| Compound | Space group | Case | experimental value | Theory | Remark | Result |
|---|---|---|---|---|---|---|
| TiCuTlS3 | No. 36 | temperature: 300 | - | Boltzmann equation in r2SCAN+rVV10 | - | mean κ_lat at room temperature obtained by solving the phonon Boltzmann equation with r2SCAN force constants 1.36 W/m·K; minimum over directions of the lattice thermal conductivity (LTC) at room temperature using r²SCAN with a dispersion correction 0.47 W/m·K; lattice thermal conductivity anisotropy κ_max/κ_min at room temperature (dispersion-corrected r2SCAN) 5.73; mean relative phonon linewidth at room temperature (dispersion-corrected r2SCAN) 4.8 %; fractional contribution of intermode tunnelling to κph at room temperature from the phonon Boltzmann equation in r2SCAN 12.00 % |
| PbHg2O4 | Pbam | temperature: 300 | - | Boltzmann equation in r2SCAN | without scattering by electrons | mean κ_lat at room temperature obtained by solving the phonon Boltzmann equation with r2SCAN force constants 1.96 W/m·K; lattice thermal conductivity along the least conductive direction at room temperature (r2SCAN) 1.56 W/m·K; maximum-to-minimum directional phonon thermal conductivity ratio at room temperature from the r²SCAN functional 1.74 |
| Bi2TeS2 | R-3m | temperature: 300 | - | Boltzmann equation in r2SCAN+rVV10 | - | mean κ_lat at room temperature obtained by solving the phonon Boltzmann equation with r2SCAN force constants 1.85 W/m·K; smallest principal value of the lattice thermal conductivity tensor at room temperature from the Boltzmann transport equation with r²SCAN 0.77 W/m·K; max/min LTC anisotropy at room temperature (DFT-r2SCAN + BTE) 3.12; r2SCAN BTE mode-averaged phonon linewidth normalized by frequency at room temperature 4.49 %; fractional contribution of intermode tunnelling to κph at room temperature from the phonon Boltzmann equation in r2SCAN 8.41 % |
| NaCl-type SrO | - | temperature: 300 | thermal conductivity = 10 W/(m K) (ceramic, 298 K) | Boltzmann equation in r2SCAN | - | mean κ_lat at room temperature obtained by solving the phonon Boltzmann equation with r2SCAN force constants 13.35 W/m·K; smallest principal value of the lattice thermal conductivity tensor at room temperature from the Boltzmann transport equation with r²SCAN 13.35 W/m·K; max/min LTC anisotropy at room temperature (DFT-r2SCAN + BTE) 1.00; mode-averaged phonon linewidth normalized by frequency at room temperature with the r2SCAN meta-GGA 2.9 %; fractional contribution of intermode tunnelling to κph at room temperature from the phonon Boltzmann equation in r2SCAN 0.83 % |
| MoMg3O6 | No. 148 | temperature: 300 | - | Boltzmann equation in r2SCAN | - | mean κ_lat at room temperature obtained by solving the phonon Boltzmann equation with r2SCAN force constants 3.27 W/m·K; lattice thermal conductivity along the least conductive direction at room temperature (r2SCAN) 3.06 W/m·K; maximum-to-minimum directional phonon thermal conductivity ratio at room temperature from the r²SCAN functional 1.1; mode-averaged phonon linewidth normalized by frequency at room temperature with the r2SCAN meta-GGA 4.7 %; fractional contribution of intermode tunnelling to κph at room temperature from the phonon Boltzmann equation in r2SCAN 27.54 % |
| Zn5Se4S | No. 82 | temperature: 300, grain: 20 | - | Boltzmann equation in r2SCAN | - | mean κ_lat at room temperature obtained by solving the phonon Boltzmann equation with r2SCAN force constants 16.53 W/m·K; smallest principal value of the lattice thermal conductivity tensor at room temperature from the Boltzmann transport equation with r²SCAN 15.69 W/m·K; max/min LTC anisotropy at room temperature (DFT-r2SCAN + BTE) 1.08; r2SCAN BTE mode-averaged phonon linewidth normalized by frequency at room temperature 1.15 %; fractional contribution of intermode tunnelling to κph at room temperature from the phonon Boltzmann equation in r2SCAN 0.98 %; r²SCAN κl,avg at room temperature and grain size d = 20 nm 2.99 W/m·K |
| Be3ZnTe4 | No. 121 | temperature: 300 | - | Boltzmann equation in r2SCAN | - | mean κ_lat at room temperature obtained by solving the phonon Boltzmann equation with r2SCAN force constants 21.53 W/m·K; smallest principal value of the lattice thermal conductivity tensor at room temperature from the Boltzmann transport equation with r²SCAN 20.14 W/m·K; max/min LTC anisotropy at room temperature (DFT-r2SCAN + BTE) 1.10; mode-averaged phonon linewidth normalized by frequency at room temperature with the r2SCAN meta-GGA 0.4 %; fractional contribution of intermode tunnelling to κph at room temperature from the phonon Boltzmann equation in r2SCAN 0.35 % |
| HgMgTe2 | No. 122 | temperature: 300 | - | Boltzmann equation in r2SCAN+rVV10 | - | mean κ_lat at room temperature obtained by solving the phonon Boltzmann equation with r2SCAN force constants 0.71 W/m·K; minimum over directions of the lattice thermal conductivity (LTC) at room temperature using r²SCAN with a dispersion correction 0.71 W/m·K; max/min LTC anisotropy at room temperature (DFT-r2SCAN + BTE) 1.03; r2SCAN BTE mode-averaged phonon linewidth normalized by frequency at room temperature 4.95 %; fractional contribution of intermode tunnelling to κph at room temperature from the phonon Boltzmann equation in r2SCAN 12.04 % |
| Y2SiTe | No. 141 | temperature: 300, grain: 20 | - | Boltzmann equation in r2SCAN+rVV10 | without scattering by electrons; metallic, and in good metals electrons carry most of the heat; the lattice part leaves out scattering by electrons, so may be too high | mean κ_lat at room temperature obtained by solving the phonon Boltzmann equation with r2SCAN force constants 13.29 W/m·K; smallest principal value of the lattice thermal conductivity tensor at room temperature from the Boltzmann transport equation with r²SCAN 10.34 W/m·K; max/min LTC anisotropy at room temperature (DFT-r2SCAN + BTE) 1.43; average κ_lat (r2SCAN+vdW, 300 K, grain size 20 nm) 4.54 W/m·K |
| Cu2CdSnTe2S2 | C2 | temperature: 300 | - | Boltzmann equation in r2SCAN | - | mean κ_lat at room temperature obtained by solving the phonon Boltzmann equation with r2SCAN force constants 3.98 W/m·K; smallest principal value of the lattice thermal conductivity tensor at room temperature from the Boltzmann transport equation with r²SCAN 3.55 W/m·K; max/min LTC anisotropy at room temperature (DFT-r2SCAN + BTE) 1.19; mode-averaged phonon linewidth normalized by frequency at room temperature with the r2SCAN meta-GGA 2.2 %; fractional contribution of intermode tunnelling to κph at room temperature from the phonon Boltzmann equation in r2SCAN 1.68 % |
| Ga3In2As3S3 | No. 157 | temperature: 300 | - | Boltzmann equation in r2SCAN | - | mean κ_lat at room temperature obtained by solving the phonon Boltzmann equation with r2SCAN force constants 9.42 W/m·K; smallest principal value of the lattice thermal conductivity tensor at room temperature from the Boltzmann transport equation with r²SCAN 9.28 W/m·K; max/min LTC anisotropy at room temperature (DFT-r2SCAN + BTE) 1.04; r2SCAN BTE mode-averaged phonon linewidth normalized by frequency at room temperature 1.04 %; fractional contribution of intermode tunnelling to κph at room temperature from the phonon Boltzmann equation in r2SCAN 1.01 % |
| stannite Cu2CdSiTe4 | I-42m | - | - | Boltzmann equation in r2SCAN | - | mean κ_lat at room temperature obtained by solving the phonon Boltzmann equation with r2SCAN force constants 4.90 W/m·K; smallest principal value of the lattice thermal conductivity tensor at room temperature from the Boltzmann transport equation with r²SCAN 4.12 W/m·K; max/min LTC anisotropy at room temperature (DFT-r2SCAN + BTE) 1.28; r2SCAN BTE mode-averaged phonon linewidth normalized by frequency at room temperature 1.51 % |
| HgMg2S3 | No. 36 | temperature: 300 | - | Boltzmann equation in r2SCAN+rVV10 | - | mean κ_lat at room temperature obtained by solving the phonon Boltzmann equation with r2SCAN force constants 2.25 W/m·K; smallest principal value of the lattice thermal conductivity tensor at room temperature from the Boltzmann transport equation with r²SCAN 1.88 W/m·K; max/min LTC anisotropy at room temperature (DFT-r2SCAN + BTE) 1.53; r2SCAN BTE mode-averaged phonon linewidth normalized by frequency at room temperature 2.62 %; fractional contribution of intermode tunnelling to κph at room temperature from the phonon Boltzmann equation in r2SCAN 7.94 % |
| Zn2SiTe4 | No. 82 | temperature: 300, grain: 20 | - | Boltzmann equation in r2SCAN | - | mean κ_lat at room temperature obtained by solving the phonon Boltzmann equation with r2SCAN force constants 5.35 W/m·K; smallest principal value of the lattice thermal conductivity tensor at room temperature from the Boltzmann transport equation with r²SCAN 4.16 W/m·K; max/min LTC anisotropy at room temperature (DFT-r2SCAN + BTE) 1.43; r2SCAN BTE mode-averaged phonon linewidth normalized by frequency at room temperature 0.83 %; fractional contribution of intermode tunnelling to κph at room temperature from the phonon Boltzmann equation in r2SCAN 0.83 %; r²SCAN κl,avg at room temperature and grain size d = 20 nm 1.51 W/m·K |
| Be4LiP3 | No. 63 | temperature: 300 | - | Boltzmann equation in r2SCAN | - | mean κ_lat at room temperature obtained by solving the phonon Boltzmann equation with r2SCAN force constants 12.20 W/m·K; lattice thermal conductivity along the least conductive direction at room temperature (r2SCAN) 9.10 W/m·K; maximum-to-minimum directional phonon thermal conductivity ratio at room temperature from the r²SCAN functional 1.91; mode-averaged phonon linewidth normalized by frequency at room temperature with the r2SCAN meta-GGA 1.5 %; fractional contribution of intermode tunnelling to κph at room temperature from the phonon Boltzmann equation in r2SCAN 3.57 % |
| WSeS | Pnma | temperature: 300 | - | Boltzmann equation in r2SCAN+rVV10 | - | mean κ_lat at room temperature obtained by solving the phonon Boltzmann equation with r2SCAN force constants 48.19 W/m·K; smallest principal value of the lattice thermal conductivity tensor at room temperature from the Boltzmann transport equation with r²SCAN 2.41 W/m·K; max/min LTC anisotropy at room temperature (DFT-r2SCAN + BTE) 33.29; r2SCAN BTE mode-averaged phonon linewidth normalized by frequency at room temperature 0.18 %; fractional contribution of intermode tunnelling to κph at room temperature from the phonon Boltzmann equation in r2SCAN 0.06 % |
| BeCdSe2 | No. 122 | temperature: 300 | - | Boltzmann equation in r2SCAN | - | mean κ_lat at room temperature obtained by solving the phonon Boltzmann equation with r2SCAN force constants 7.18 W/m·K; smallest principal value of the lattice thermal conductivity tensor at room temperature from the Boltzmann transport equation with r²SCAN 6.27 W/m·K; max/min LTC anisotropy at room temperature (DFT-r2SCAN + BTE) 1.22; mode-averaged phonon linewidth normalized by frequency at room temperature with the r2SCAN meta-GGA 0.9 % |
| Cd2HgS3 | No. 36 | temperature: 300 | - | Boltzmann equation in r2SCAN | - | mean κ_lat at room temperature obtained by solving the phonon Boltzmann equation with r2SCAN force constants 1.61 W/m·K; smallest principal value of the lattice thermal conductivity tensor at room temperature from the Boltzmann transport equation with r²SCAN 1.48 W/m·K; max/min LTC anisotropy at room temperature (DFT-r2SCAN + BTE) 1.20; mode-averaged phonon linewidth normalized by frequency at room temperature with the r2SCAN meta-GGA 2.5 %; relative coherence contribution to the lattice thermal conductivity at room temperature (r2SCAN) 7.25 % |
| TiSc2O5 | No. 63 | temperature: 300 | - | Boltzmann equation in r2SCAN | - | mean κ_lat at room temperature obtained by solving the phonon Boltzmann equation with r2SCAN force constants 8.97 W/m·K; lattice thermal conductivity along the least conductive direction at room temperature (r2SCAN) 8.12 W/m·K; maximum-to-minimum directional phonon thermal conductivity ratio at room temperature from the r²SCAN functional 1.17; mode-averaged phonon linewidth normalized by frequency at room temperature with the r2SCAN meta-GGA 2.5 %; fractional contribution of intermode tunnelling to κph at room temperature from the phonon Boltzmann equation in r2SCAN 7.61 % |
| Sr2Sc2O5 | Ima2 | temperature: 300 | - | Boltzmann equation in r2SCAN | - | mean κ_lat at room temperature obtained by solving the phonon Boltzmann equation with r2SCAN force constants 3.36 W/m·K; lattice thermal conductivity along the least conductive direction at room temperature (r2SCAN) 3.14 W/m·K; maximum-to-minimum directional phonon thermal conductivity ratio at room temperature from the r²SCAN functional 1.14; mode-averaged phonon linewidth normalized by frequency at room temperature with the r2SCAN meta-GGA 3.4 %; fractional contribution of intermode tunnelling to κph at room temperature from the phonon Boltzmann equation in r2SCAN 17.00 % |
| ScGeTe4 | No. 36 | - | - | Boltzmann equation in r2SCAN+D4 | without scattering by electrons; metallic, and in good metals electrons carry most of the heat; the lattice part leaves out scattering by electrons, so may be too high | mean κ_lat at room temperature obtained by solving the phonon Boltzmann equation with r2SCAN force constants 1.58 W/m·K; minimum over directions of the lattice thermal conductivity (LTC) at room temperature using r²SCAN with a dispersion correction 0.467 W/m·K; max/min LTC anisotropy at room temperature (DFT-r2SCAN + BTE) 6.96 |
| NaAlPH | P3m1 | temperature: 300 | - | Boltzmann equation in r2SCAN+rVV10 | - | mean κ_lat at room temperature obtained by solving the phonon Boltzmann equation with r2SCAN force constants 4.03 W/m·K; minimum over directions of the lattice thermal conductivity (LTC) at room temperature using r²SCAN with a dispersion correction 2.44 W/m·K; lattice thermal conductivity anisotropy κ_max/κ_min at room temperature (dispersion-corrected r2SCAN) 1.98; mean relative phonon linewidth at room temperature (dispersion-corrected r2SCAN) 2.2 %; fractional contribution of intermode tunnelling to κph at room temperature from the phonon Boltzmann equation in r2SCAN 2.85 % |
| BeZn2O3 | No. 36 | temperature: 300 | - | Boltzmann equation in r2SCAN+rVV10 | - | mean κ_lat at room temperature obtained by solving the phonon Boltzmann equation with r2SCAN force constants 20.84 W/m·K; smallest principal value of the lattice thermal conductivity tensor at room temperature from the Boltzmann transport equation with r²SCAN 18.86 W/m·K; max/min LTC anisotropy at room temperature (DFT-r2SCAN + BTE) 1.19; r2SCAN BTE mode-averaged phonon linewidth normalized by frequency at room temperature 0.92 %; fractional contribution of intermode tunnelling to κph at room temperature from the phonon Boltzmann equation in r2SCAN 1.11 % |
| In3CuP2S2 | No. 115 | temperature: 300 | - | Boltzmann equation in r2SCAN | - | mean κ_lat at room temperature obtained by solving the phonon Boltzmann equation with r2SCAN force constants 7.96 W/m·K; lattice thermal conductivity along the least conductive direction at room temperature (r2SCAN) 6.45 W/m·K; maximum-to-minimum directional phonon thermal conductivity ratio at room temperature from the r²SCAN functional 1.35; mode-averaged phonon linewidth normalized by frequency at room temperature with the r2SCAN meta-GGA 1.7 %; fractional contribution of intermode tunnelling to κph at room temperature from the phonon Boltzmann equation in r2SCAN 1.15 % |
| Tb2CTe | R-3m | temperature: 300 | - | Boltzmann equation in r2SCAN | without scattering by electrons; metallic, and in good metals electrons carry most of the heat; the lattice part leaves out scattering by electrons, so may be too high | mean κ_lat at room temperature obtained by solving the phonon Boltzmann equation with r2SCAN force constants 5.63 W/m·K; lattice thermal conductivity along the least conductive direction at room temperature (r2SCAN) 5.50 W/m·K; max/min LTC anisotropy at room temperature (DFT-r2SCAN + BTE) 1.05 |
| AlZnPSe | No. 31 | temperature: 300 | - | Boltzmann equation in r2SCAN+rVV10 | - | mean κ_lat at room temperature obtained by solving the phonon Boltzmann equation with r2SCAN force constants 15.94 W/m·K; minimum over directions of the lattice thermal conductivity (LTC) at room temperature using r²SCAN with a dispersion correction 13.97 W/m·K; lattice thermal conductivity anisotropy κ_max/κ_min at room temperature (dispersion-corrected r2SCAN) 1.32; mean relative phonon linewidth at room temperature (dispersion-corrected r2SCAN) 0.7 %; fractional contribution of intermode tunnelling to κph at room temperature from the phonon Boltzmann equation in r2SCAN 0.50 % |
| AgZn2InTe4 | I-4 | temperature: 300 | - | Boltzmann equation in r2SCAN | - | mean κ_lat at room temperature obtained by solving the phonon Boltzmann equation with r2SCAN force constants 3.80 W/m·K; lattice thermal conductivity along the least conductive direction at room temperature (r2SCAN) 3.73 W/m·K; maximum-to-minimum directional phonon thermal conductivity ratio at room temperature from the r²SCAN functional 1.03; mode-averaged phonon linewidth normalized by frequency at room temperature with the r2SCAN meta-GGA 1.6 %; fractional contribution of intermode tunnelling to κph at room temperature from the phonon Boltzmann equation in r2SCAN 2.25 % |
| Mo2SmNaO8 | No. 82 | temperature: 300 | - | Boltzmann equation in r2SCAN | - | mean κ_lat at room temperature obtained by solving the phonon Boltzmann equation with r2SCAN force constants 2.89 W/m·K; lattice thermal conductivity along the least conductive direction at room temperature (r2SCAN) 2.65 W/m·K; max/min LTC anisotropy at room temperature (DFT-r2SCAN + BTE) 1.14; r2SCAN BTE mode-averaged phonon linewidth normalized by frequency at room temperature 2.70 %; fractional contribution of intermode tunnelling to κph at room temperature from the phonon Boltzmann equation in r2SCAN 11.72 % |
| MgFeTi4O10 | Amm2 | temperature: 300 | - | Boltzmann equation in r2SCAN | without scattering by spins | mean κ_lat at room temperature obtained by solving the phonon Boltzmann equation with r2SCAN force constants 6.81 W/m·K; smallest principal value of the lattice thermal conductivity tensor at room temperature from the Boltzmann transport equation with r²SCAN 6.06 W/m·K; max/min LTC anisotropy at room temperature (DFT-r2SCAN + BTE) 1.26 |
| Ti2PbO6 | No. 60 | temperature: 300, grain: 20 | - | Boltzmann equation in r2SCAN | - | mean κ_lat at room temperature obtained by solving the phonon Boltzmann equation with r2SCAN force constants 3.95 W/m·K; smallest principal value of the lattice thermal conductivity tensor at room temperature from the Boltzmann transport equation with r²SCAN 3.08 W/m·K; max/min LTC anisotropy at room temperature (DFT-r2SCAN + BTE) 1.47; r2SCAN BTE mode-averaged phonon linewidth normalized by frequency at room temperature 2.74 %; fractional contribution of intermode tunnelling to κph at room temperature from the phonon Boltzmann equation in r2SCAN 18.71 %; r²SCAN κl,avg at room temperature and grain size d = 20 nm 2.1 W/m·K |
| ZnCu2SiSe2S2 | No. 7 | temperature: 300 | - | Boltzmann equation in r2SCAN | - | mean κ_lat at room temperature obtained by solving the phonon Boltzmann equation with r2SCAN force constants 4.33 W/m·K; smallest principal value of the lattice thermal conductivity tensor at room temperature from the Boltzmann transport equation with r²SCAN 4.15 W/m·K; max/min LTC anisotropy at room temperature (DFT-r2SCAN + BTE) 1.09; r2SCAN BTE mode-averaged phonon linewidth normalized by frequency at room temperature 2.81 %; fractional contribution of intermode tunnelling to κph at room temperature from the phonon Boltzmann equation in r2SCAN 2.90 % |
| TiGeO4 | I41md | temperature: 300 | - | Boltzmann equation in r2SCAN | - | mean κ_lat at room temperature obtained by solving the phonon Boltzmann equation with r2SCAN force constants 7.84 W/m·K; lattice thermal conductivity along the least conductive direction at room temperature (r2SCAN) 7.16 W/m·K; max/min LTC anisotropy at room temperature (DFT-r2SCAN + BTE) 1.14; r2SCAN BTE mode-averaged phonon linewidth normalized by frequency at room temperature 3.75 %; fractional contribution of intermode tunnelling to κph at room temperature from the phonon Boltzmann equation in r2SCAN 12.71 % |